Simulation summary

Compound	Case	Theory	Remark	Ti 2p3/2 relative binding energy (substrate line set to zero) [eV]
pristine TiN (100) facet	surface Ti atom (bonded to 5 N, and to O of the adsorbate; 0.1 Å below the adsorbate-free surface's top heavy atom; one of 2 alike) beside the adsorbed product of the step Ru(dmbd)(CO)3 → Ru(dmbd)(CO)2* + CO* (dmbd = 2,3-dimethylbutadiene), surface coverage 0.86 nm⁻²	RPBE ΔSCF on r2SCAN+rVV10 geometries	its lab check passed, but had no case like this; the product may have lower forms	0.16